Simulation summary

the first transition state in the aqueous oxidation of the Ge-Ge bond of Ge(OH)3-GeH3 (a cluster model of germanium) by peracetic acid with HF (3 further explicit waters, etchant at 1 mol/L, its parts already together, multistep oxidation; at this point: Ge-F forms) was studied in B3LYP-D4/C-PCM, where its Ge–Ge(leaving group) distance equals 2.435 angstrom, its magnitude of the imaginary wavenumber equals 77 cm^-1, its incipient Ge–F bond length equals 2.795 angstrom and its angle between the incoming and leaving groups at the reaction center equals 89 °.